PBE run on YScGa2N4 (space group P4mm, #99) (remark: doubtful) finished: electron effective mass = 0.27 m_e
LDA run on ScInN2 (space group P4/mmm) (remark: doubtful) finished: electron effective mass = 0.23 m_e
PBEsol run on cubic boron arsenide (space group F-43m, #216), ε_biax = -1.6% in the (111) plane finished: electron effective mass = 0.29 m_e
PBE+D3 run on rutile germanium dioxide (space group P42/mnm, #136), at 4 GPa finished: electron effective mass = 0.23 m_e
r²SCAN run on CaMoO4 (space group I41/amd), on the lattice of CaCrO4 finished: electron effective mass = 1.08 m_e
PBEsol run on PtS (space group P42/mmc) finished: electron effective mass = 1.11 m_e
AM05 run on CdSb2O6 (space group P-31m), on the lattice of PbSb2O6 finished: electron effective mass = 0.18 m_e
GLLB-SC run on ordered Ga0.5Al0.5N (space group P3m1, #156) finished: electron effective mass = 0.25 m_e
PW91 run on Ga2AlSb3 (space group I-4m2, #119) finished: electron effective mass = 0.03 m_e
LDA run on ordered AlAs0.5Sb0.5 (space group P-4m2, #115), ε_biax = -0.75% in the (001) plane finished: electron effective mass = 0.12 m_e
PBE run on lithium cyanamide (space group I4/mmm, #139) finished: electron effective mass = 0.92 m_e
PBEsol+D3(BJ) run on 2H-tin disulfide (space group P-3m1, #164), ε_biax = +0.5% in the (0001) plane finished: electron effective mass = 0.36 m_e